Calculated properties

Task: estimate the DFT (r2SCAN) result for W6Re (P-1).
Answer: N(E) within ~0.4 eV of EF 0.566 states/eV per atom

Task: estimate the DFT-PBEsol result for PdRu3(111) (Pm-3m) (4.4 Å film).
Answer: avg. NN distance rNN 2.550 Å, vertical distance between the film's topmost and bottommost nuclei 2.248 Å and shortest interatomic distance d_min 2.508 Å

Task: estimate the DFT-PBEsol result for CaCdMo2O8 (I-4).
Answer: length of lattice vector a 5.186 Å and c 11.20 Å

Q: What does AM05 give for rutile RuO2?
A: The N(E) within ~0.4 eV of EF is 0.647 states/eV per atom.